Calculated properties

r²SCAN predicts that La2Ni4AuAs3 (P-4m2) has a resistivity–mean free path product along the worst axis of 55.7 ×10⁻¹⁶ Ω m².
r²SCAN gives Ta8WMo2 (C2/m) a resistivity–mean free path product along the worst axis of 9.22 ×10⁻¹⁶ Ω m².
r²SCAN gives Y2PtIn8 (P4/mmm) a resistivity–mean free path product along the worst axis of 29.3 ×10⁻¹⁶ Ω m².
r²SCAN predicts that V3W2Cr (Cmmm) has a resistivity–mean free path product along the worst axis of 16.2 ×10⁻¹⁶ Ω m².
r²SCAN predicts that Li2Sn5 (P4/mbm) has a resistivity–mean free path product along the worst axis of 11.0 ×10⁻¹⁶ Ω m².
r²SCAN predicts that La4PtAg3 (P4/mmm) has a resistivity–mean free path product along the worst axis of 16.3 ×10⁻¹⁶ Ω m².
r²SCAN gives Mg8CuZn4 (I4/m) a resistivity–mean free path product along the worst axis of 12.0 ×10⁻¹⁶ Ω m².
r²SCAN gives Ni5AlP (P4/mmm) a resistivity–mean free path product along the worst axis of 34.4 ×10⁻¹⁶ Ω m².
r²SCAN+rVV10 predicts that Ba5AuP (P2_1/m) has a resistivity–mean free path product along the worst axis of 236 ×10⁻¹⁶ Ω m² and a degree of transport spin polarisation of 93 %.
r²SCAN gives SrRu2Zn2B (P4/mmm) a resistivity–mean free path product along the worst axis of 18.6 ×10⁻¹⁶ Ω m² and a degree of transport spin polarisation of -11 %.
r²SCAN predicts that TiPd2Pt (P4/mmm) has a resistivity–mean free path product along the worst axis of 43.2 ×10⁻¹⁶ Ω m².
r²SCAN+rVV10 predicts that Ba2BiAs2 (Immm) has a resistivity–mean free path product along the worst axis of 264 ×10⁻¹⁶ Ω m².